solid Er(bipy)(C8H4F3O3)3 (C8H4F3O3 has SMILES O=C(C=C([O-])C(F)(F)F)c1ccco1), molecular crystal, space group P21/c, 4 formula units per primitive cell, an ordered model of a disordered crystal / rev-vdW-DF2 / Er-O bond length (avg.) 2.303 angstrom / Er-N bond length (avg.) 2.508 angstrom / min. intermol. O-H dist. 2.30 angstrom / min. intermol. C-H dist. 2.58 angstrom / min. intermol. O-C dist. 2.94 angstrom / min. intermol. Er-C dist. 4.26 angstrom